Computed values

Compound & Case & Method & Remark & Solute-induced increase in specific grain boundary resistance [fΩ m²] & RA product [fΩ m²] & Average electron reflection coefficient [%] & Landauer–Büttiker conductance per unit area [×10¹⁵ S/m²] \\
\hline
O-doped Σ17(530)[001] symmetric tilt grain boundary in bcc W & interstitial, 3.42 solute atoms per nm² & PBEsol + Landauer transport & the same calculation in r2SCAN missed its lab check on pure metals' clean boundaries; the solute changed the boundary's structure; the functionals differ widely on the added resistance; may not be converged & -0.16 & 1.24 & 53.4 & 0.4300 \\